{"formula": "Ag1 F11 Pt2", "sg": "I4/mcm", "xc": "DFT-r2SCAN", "dNN(Pt–F) [Å]": 1.85, "dNN(Ag–F) [Å]": 2.45}
{"formula": "Al2 Pd4 Zn3", "sg": "C2/m", "xc": "DFT-r2SCAN", "nearest-neighbour spacing d(Zn–Zn) [Å]": 2.51, "dNN(Pd–Al) [Å]": 2.55, "dNN(Pd–Zn) [Å]": 2.60}
{"formula": "Br5 K2 Mn1", "sg": "I4mm", "xc": "r2SCAN+U+rVV10", "dNN(Mn–Br) [Å]": 2.48, "dNN(K–Br) [Å]": 3.50}
{"formula": "Ag1 Cl3", "sg": "R-3m", "xc": "r2SCAN+rVV10", "nearest-neighbour spacing d(Cl–Cl) [Å]": 2.31, "dNN(Ag–Cl) [Å]": 2.70}
{"formula": "C11H21NO4", "sg": "P21", "xc": "r2SCAN+rVV10", "dNN(H–O) [Å]": 0.98, "dNN(C–H) [Å]": 1.09, "dNN(C–O) [Å]": 1.23, "dNN(C–N) [Å]": 1.36}
{"formula": "Fe7 Hf3 Mn2", "sg": "R-3m", "xc": "DFT-r2SCAN", "nearest-neighbour spacing d(Fe–Fe) [Å]": 2.42, "dNN(Mn–Fe) [Å]": 2.50, "dNN(Hf–Fe) [Å]": 2.82, "dNN(Hf–Mn) [Å]": 2.85}
{"formula": "Bi2 Mg1 Sc6", "sg": "P-62m", "xc": "DFT-r2SCAN", "dNN(Sc–Mg) [Å]": 2.91, "dNN(Sc–Bi) [Å]": 2.97}
{"formula": "Cu6 Zn5", "sg": "Immm", "xc": "DFT-r2SCAN", "dNN(Cu–Zn) [Å]": 2.44}
{"formula": "Ba4 Ir1 Sn1", "sg": "C2/c", "xc": "DFT-r2SCAN", "dNN(Ba–Ir) [Å]": 3.19, "dNN(Ba–Sn) [Å]": 3.56}
{"formula": "Pt8 Sb2 Y1", "sg": "C2/m", "xc": "DFT-r2SCAN", "dNN(Pt–Sb) [Å]": 2.53, "dNN(Y–Pt) [Å]": 3.04}
{"formula": "Al2 Au4 Ti3", "sg": "P-3m1", "xc": "DFT-r2SCAN", "dNN(Ti–Au) [Å]": 2.73, "dNN(Au–Al) [Å]": 2.75}
{"formula": "Cl8 H2 Ir1 K1", "sg": "P-1", "xc": "r2SCAN+rVV10", "dNN(H–Cl) [Å]": 1.31, "dNN(Ir–Cl) [Å]": 2.27, "dNN(K–Cl) [Å]": 3.32}
{"formula": "Rh1 Sc8 Zn2", "sg": "C2/m", "xc": "DFT-r2SCAN", "dNN(Sc–Rh) [Å]": 2.65, "dNN(Sc–Zn) [Å]": 2.67}
{"formula": "Co3 Fe5", "sg": "R-3m", "xc": "DFT-r2SCAN", "dNN(Fe–Co) [Å]": 2.45, "nearest-neighbour spacing d(Fe–Fe) [Å]": 2.46}
{"formula": "Cd3 Pb3 Y2", "sg": "Pmmm", "xc": "DFT-r2SCAN", "nearest-neighbour spacing d(Cd–Cd) [Å]": 3.14, "dNN(Y–Pb) [Å]": 3.22, "dNN(Cd–Pb) [Å]": 3.27}
{"formula": "Ba5TiN4F2", "sg": "Amm2", "xc": "DFT-r2SCAN", "dNN(Ti–N) [Å]": 1.96, "dNN(Ba–N) [Å]": 2.57, "dNN(Ba–F) [Å]": 2.71}
{"formula": "Ba1 Bi3", "sg": "Cmcm", "xc": "r2SCAN+rVV10", "nearest-neighbour spacing d(Bi–Bi) [Å]": 2.99, "dNN(Ba–Bi) [Å]": 3.55}
{"formula": "Al1 Ge2 Y1", "sg": "I4/mmm", "xc": "DFT-r2SCAN", "dNN(Al–Ge) [Å]": 2.60, "nearest-neighbour spacing d(Ge–Ge) [Å]": 2.82, "dNN(Y–Ge) [Å]": 2.97}
{"formula": "Na2NpHfS4", "sg": "P2/m", "xc": "DFT-r2SCAN", "dNN(Hf–S) [Å]": 2.60, "dNN(Np–S) [Å]": 2.78, "dNN(Na–S) [Å]": 2.80}
{"formula": "Co1 Mn2 Rh9", "sg": "P4/mmm", "xc": "DFT-r2SCAN", "dNN(Co–Rh) [Å]": 2.64, "nearest-neighbour spacing d(Rh–Rh) [Å]": 2.64, "dNN(Mn–Rh) [Å]": 2.67}
{"formula": "H8 Mg1 Na6", "sg": "Fm-3m", "xc": "DFT-r2SCAN", "dNN(Mg–H) [Å]": 2.01, "dNN(Na–H) [Å]": 2.35}
{"formula": "C17H23NO4", "sg": "P1", "xc": "r2SCAN+rVV10", "dNN(H–O) [Å]": 0.98, "dNN(C–H) [Å]": 1.08, "nearest-neighbour spacing d(C–C) [Å]": 1.39, "dNN(C–O) [Å]": 1.40, "dNN(O–N) [Å]": 1.45}
{"formula": "Ba2 Ca1 Cu2 Mo1 O8", "sg": "P4/mmm", "xc": "DFT-r2SCAN", "dNN(Mo–O) [Å]": 1.87, "dNN(Cu–O) [Å]": 1.94, "dNN(Ca–O) [Å]": 2.48, "dNN(Ba–O) [Å]": 2.76}
{"formula": "Bi2 Er1 Na3 Se6", "sg": "C2/m", "xc": "r2SCAN+rVV10", "dNN(Er–Se) [Å]": 2.85, "dNN(Bi–Se) [Å]": 2.93, "dNN(Na–Se) [Å]": 2.98}
{"formula": "Pd9Zn2Sb", "sg": "P4/mmm", "xc": "DFT-r2SCAN", "dNN(Pd–Zn) [Å]": 2.71, "nearest-neighbour spacing d(Pd–Pd) [Å]": 2.74, "dNN(Pd–Sb) [Å]": 2.79}
{"formula": "Cl6 Pb1 Pu1", "sg": "R-3", "xc": "r2SCAN+rVV10", "dNN(Pu–Cl) [Å]": 2.60, "dNN(Pb–Cl) [Å]": 2.88}
{"formula": "CsVSbI6", "sg": "P312", "xc": "r2SCAN+U+rVV10", "dNN(V–I) [Å]": 2.87, "dNN(Sb–I) [Å]": 3.02, "dNN(Cs–I) [Å]": 3.77}
{"formula": "Ac1 B1 S3", "sg": "Pna21", "xc": "DFT-r2SCAN", "dNN(B–S) [Å]": 1.81, "dNN(Ac–S) [Å]": 3.02}
{"formula": "NaCa2LaS4", "sg": "P2/m", "xc": "DFT-r2SCAN", "dNN(Ca–S) [Å]": 2.83, "dNN(La–S) [Å]": 2.86, "dNN(Na–S) [Å]": 2.88}
{"formula": "Ag1 Ca2 Pt1", "sg": "P21/m", "xc": "DFT-r2SCAN", "dNN(Pt–Ag) [Å]": 2.80, "dNN(Ca–Pt) [Å]": 3.03}
{"formula": "Cr1 F6 Na2 Rb1", "sg": "P21/c", "xc": "r2SCAN+U", "dNN(Cr–F) [Å]": 1.90, "dNN(Na–F) [Å]": 2.20, "dNN(Rb–F) [Å]": 2.74}
{"formula": "Co2 Ir2 Ta1 Zn2 Zr1", "sg": "P-4m2", "xc": "DFT-r2SCAN", "dNN(Ir–Zn) [Å]": 2.62, "dNN(Ta–Ir) [Å]": 2.62, "dNN(Co–Zn) [Å]": 2.63, "dNN(Ta–Co) [Å]": 2.63, "dNN(Zr–Co) [Å]": 2.70}